{"compound": "WGe2", "space_group": "I4/mmm", "system": "Ni substituting for Ge, 5.56% Ni", "method": "optB86b-vdW", "density of states N(E) averaged over approximately EF ± 0.4 eV [states/eV per atom]": 0.376}
{"compound": "Y8P3S4", "space_group": "C2/m, monoclinic", "system": "neutral interstitial H atom (H(i)), 30-atom cell", "method": "BEEF-vdW", "density of states N(E) averaged over approximately EF ± 0.4 eV [states/eV per atom]": 0.371}
{"compound": "Mo3TiS4Se4", "space_group": "P3m1, trigonal", "system": "Br at the S position (BrS) (site 1 of 4), 1 in 16", "method": "r2SCAN+D3(BJ)-ATM", "density of states N(E) averaged over approximately EF ± 0.4 eV [states/eV per atom]": 0.246}
{"compound": "Fe2YLaCGe2", "space_group": "Cm, monoclinic", "system": "neutral interstitial H atom (H(i)), 28-atom cell", "method": "HSEsol", "density of states N(E) averaged over approximately EF ± 0.4 eV [states/eV per atom]": 0.341}
{"compound": "Zr10Ga3Sb3", "space_group": "P-62m", "method": "DFT-PBEsol", "density of states N(E) averaged over approximately EF ± 0.4 eV [states/eV per atom]": 0.618}
{"compound": "La-Mn-In compound LaMnIn5", "space_group": "P4/mmm, tetragonal", "system": "Cd at the In position (CdIn) (12-fold site), 1 in 20", "method": "DFT (r2SCAN)", "density of states N(E) averaged over approximately EF ± 0.4 eV [states/eV per atom]": 0.496, "spin polarisation of the electronic states near the Fermi level [%]": -13.56, "net magnetic moment of the simulation cell (spin only) [μB]": 14.01, "largest atomic spin magnetic moment [μB]": 3.913}
{"compound": "Pt3In8Ga", "space_group": "Pm-3m", "system": "neutral Ga-on-Pt antisite, 24-atom cell", "method": "hybrid DFT (HSE06)", "density of states N(E) averaged over approximately EF ± 0.4 eV [states/eV per atom]": 0.266}
{"compound": "Ru-Ir compound RuIr3", "space_group": "I4/mmm, tetragonal", "method": "rVV10", "density of states N(E) averaged over approximately EF ± 0.4 eV [states/eV per atom]": 0.904}